Calculated properties

| formula | space group | case | method | result |
|---|---|---|---|---|
| FeCo3Ni4 | Immm, #71 | +1.6% equibiaxial strain in (100) | PBEsol | calculated band gap 0.0 eV |
| CrNiF6 | R-3 | - | HSE06 | lattice constant a 5.072 Å; lattice constant c 13.21 Å; density 3.804 g/cm³; mean distance to the nearest neighbour 1.840 Å; shortest distance from F to its first shell of neighbours 1.817 Å; longest distance from F to its first shell of neighbours 2.005 Å |